First-principles data

DFT (PBEsol) gives the (10-10) surface plane of rhombohedral CoNi3 (space group No. 166) (5.6 Å film) a total magnetic moment per atom of 0.96 Bohr magnetons per atom.
ωB97X gives the neutral point defect Sb(S) (next to 2 Sb and 1 Y) in monoclinic K2S4SbY (space group No. 10) (32-atom cell) a cell spin magnetic moment of 1 Bohr magnetons and a highest spin moment of any atom of 0.185 Bohr magnetons.
DFT (PBEsol) predicts that the (11-20) surface of BaLa2Pt (space group R-3m) (4.2 Å film) has a workfunction of 2.73 eV.
r2SCAN meta-GGA predicts that the neutral point defect V(Zn) (next to 1 As and 3 Br) in monoclinic AsBr2IZn3 (space group No. 6) (28-atom cell) has a mean outward relaxation of the nearest neighbours around the defect of 0.213 Å and a maximum displacement of a host atom from its unrelaxed position of 0.323 Å.
r2SCAN meta-GGA predicts that hexagonal AsB2Nb4Sn (space group No. 187) has an average volume per atom of 15.7 Å³ per atom.
r2SCAN+SOC predicts that orthorhombic Ag3AuCu2Ga4 (space group No. 38) has an electronic DOS in a window of about ±0.4 eV centered on the Fermi energy of 0.290 states/eV per atom.
HSE06 hybrid DFT predicts that the neutral point defect Mo(Ir) in cubic IrMoTiZr (space group No. 216) (32-atom cell, from the pure elements) (remark: doubtful: it includes the strain energy of another functional's geometry) has an E_f of 3.13 eV.
DFT (PBEsol) predicts that the (100) surface of K2CuVSe4 (space group Fddd) (4.2 Å film) has a total magnetic moment per atom of 0.25 Bohr magnetons per atom.
DFT-LDA predicts that the (110) surface plane of tetragonal AlCoIrPt (space group No. 99) (7.8 Å film) has a workfunction of 4.99 eV.
DFT (PBEsol) gives a neutral Nb vacancy in a sheet of MnNb2S6 (27-atom cell) (remark: not the ground state) an electronic DOS in a window of about ±0.4 eV centered on the Fermi energy of 0.284 states/eV per atom, a spin polarisation in the vicinity of the Fermi level of 14.01 %, a cell spin magnetic moment of 7.848 Bohr magnetons and a highest spin moment of any atom of 2.687 Bohr magnetons.
r2SCAN meta-GGA predicts that the neutral point defect V(Ti) (site 1 of 3) in monoclinic ordered Zr0.625Ti0.375N (space group No. 10) (32-atom cell, from the pure elements) has an E_f of 2.74 eV.
r2SCAN meta-GGA gives rhombohedral Cl6MnSnTl2 (space group No. 148) (remark: not the ground state; doubtful: it includes the strain energy of another functional's geometry) a formation energy of -1.28 eV/atom.
PET-OMat-S (machine-learned potential) gives hexagonal Al3CoTa2 (space group No. 194) an average volume per atom of 14.7 Å³ per atom.
MACE-MPA-0 (machine-learned potential) predicts that hexagonal GaNi2Y (space group No. 194) has an elastic stiffness c44 of 42.94 GPa, a Poisson's ratio (Hill) of 0.276, a longitudinal wave speed cL in a polycrystal of 4.612 km s⁻¹, a vt (polycrystal) of 2.567 km s⁻¹ and a Debye temperature from elastic constants of 333.1 K.
PET-MAD-S 1.6 (machine-learned potential) gives orthorhombic FrNa2P (space group No. 59) a bulk modulus B of 20 GPa.
r2SCAN+D3(BJ) gives the point defect Ag(V) in 1T-S2V (1 in 9) a lattice parameter along the a axis of 3.301 Å, a lattice constant c of 5.574 Å, an avg. dopant–NN distance (6 neighbors) of 2.470 Å and a ΔV/V (per-atom volumes) of 1.089 %.
PBEsol+DMFT gives tetragonal FeLaMnSi2 (space group No. 119) a largest local d moment surviving at long times in the paramagnet of 2.952 Bohr magnetons and a largest instantaneous d-shell magnetic moment of 3.256 Bohr magnetons.
DFT (PBEsol) gives the point defect As(Sn) (9-fold site) in monoclinic Ca2NiSn2 (space group No. 12) (1 in 12) an electronic DOS in a window of about ±0.4 eV centered on the Fermi energy of 0.511 states/eV per atom.
GAM gives the (100) surface plane of tetragonal PbS5Sr4 (space group No. 139) (6.3 Å film) a surface energy of 0.83 J/m2.
r2SCAN+D4 predicts that the neutral point defect V(Ca) in orthorhombic Ag2Ca (space group No. 74) (24-atom cell, Ag-rich) has an E_f of 1.74 eV.
DFT-LDA predicts that the point defect Ge(In) in monoclinic Hf4In2N7Sc (space group No. 12) (1 in 4) (remark: doubtful: it includes the strain energy of another functional's geometry) has a substitution energy E_sub of 0.28 eV.
HSE06 hybrid DFT gives the point defect Al(Si) in langasite-type Ba3Ga3NbO14Si2 (1 in 4) (remark: doubtful: it includes the strain energy of another functional's geometry) a substitution energy E_sub of 3.40 eV.
HSE06+D3(BJ) predicts that monoclinic Ca2Mn3O16Re (space group No. 8) has a calculated bandgap of 3.03 eV.
HSE06 hybrid DFT gives the (11-20) surface plane of rhombohedral CdInSSb (space group No. 160) (11.0 Å film) an E_vac − E_CBM of 3.79 eV.
MACE-MPA-0 (machine-learned potential) predicts that IrCu3 (space group R-3m) has an elastic stiffness c44 of 54.01 GPa, a Poisson's ratio (Hill) of 0.332, a longitudinal wave speed cL in a polycrystal of 4.570 km s⁻¹, a vt (polycrystal) of 2.295 km s⁻¹ and a Debye temperature from elastic constants of 327.1 K.
r2SCAN+rVV10 gives the (11-20) surface plane of trigonal CCrMoN (space group No. 156) (7.0 Å film) (remark: doubtful: it includes the strain energy of another functional's geometry) a surface energy of 2.99 J/m2.
HSEsol+SOC gives the (10-10) surface of Sc6RuP2 (space group P-62m) (18.5 Å film) a calculated bandgap of 0.00 eV.
HSE06 hybrid DFT predicts that the (11-20) surface plane of trigonal C3HfNbW (space group No. 156) (7.9 Å film) (remark: doubtful: it includes the strain energy of another functional's geometry) has a surface energy of 3.17 J/m2.
DFT (PBEsol) predicts that the (001) surface plane of B19 MoRh (space group No. 51) (9.6 Å film) has a workfunction of 4.99 eV.
WC gives monoclinic O10SSeSn2 (space group No. 5) a mixing energy relative to SnSO5 and SnSeO5 in the C2/c structure of 4.328 meV per atom.
DFT (PBEsol) predicts that orthorhombic ordered La2TiN2Te0.5S1.5 (space group No. 38) (remark: doubtful: the gap is so narrow that the bands may be inverted) has an orientationally averaged effective hole mass (harmonic average) of 0.509 mₑ.
DFT (PBEsol) gives monoclinic AsBiRu (space group No. 14) a frequency of the lowest Γ-point optical mode (negative values denote imaginary frequencies) of 54.55 1/cm.